Simulation summary

Formula & System & Method & Remark & Result \\
\hline
SiC (polytype 3C, space group F-43m, dopant Mn, C-site dopant occupancy 3.12%, concentration 1.5×10²¹ cm⁻³) & neutral dopant superlattice, lattice fixed at the undoped r2SCAN value, Cs site, without SOC & HSE06 on r2SCAN geometries & not checked against measurements; another form is close in energy, and other methods may prefer it & computed mean energy of the third-lowest minority-spin impurity band in the gap (above the valence band edge) 1.37 eV; computed bottom of the third-lowest minority-spin impurity band in the gap (above the valence band edge) 1.21 eV; computed top of the third-lowest minority-spin impurity band in the gap (above the valence band edge) 1.43 eV; filling of the third-lowest minority-spin impurity band in the gap 100 %; share on Mn of the third-lowest minority-spin impurity band in the gap 60 %; share on Mn's neighbors of the third-lowest minority-spin impurity band in the gap 14 % \\
1.3×10²¹ cm⁻³ Mg-doped SiC (polytype 4H, P63mc, Si-site dopant fraction 2.78%) & charge-neutral periodic doping, quasicubic site bonded to 4 carbon atoms, cell fixed to the undoped r2SCAN lattice, dopant site symmetry 3m, no spin-orbit interaction & HSE06 on r2SCAN geometries & not checked against measurements; another form is close in energy, and other methods may prefer it; the valence band edge is ill-defined & computed mean energy of the third-lowest minority-spin impurity band in the gap (above the valence band edge) 1.12 eV; computed bottom of the third-lowest minority-spin impurity band in the gap (above the valence band edge) 1.09 eV; computed top of the third-lowest minority-spin impurity band in the gap (above the valence band edge) 1.21 eV; filling of the third-lowest minority-spin impurity band in the gap 0.0 %; share on Mg of the third-lowest minority-spin impurity band in the gap 6 %; share on Mg's neighbors of the third-lowest minority-spin impurity band in the gap 48 % \\